When D022 TiAl₃ is calculated with DFT (r2SCAN), the resistivity rise at 300 K is 0.42 % per K, the resistivity at 77 K is 0.65 μΩ cm, the resistivity of 8nm wire along best of three axes at 300 K is 27 μΩ cm, the current weighted mean free path at 300 K is 16 nm, the Drude lifetime at 300 K is 26 fs and the electronic thermal conductivity by Wiedemann Franz at 300 K is 77 W/(m K).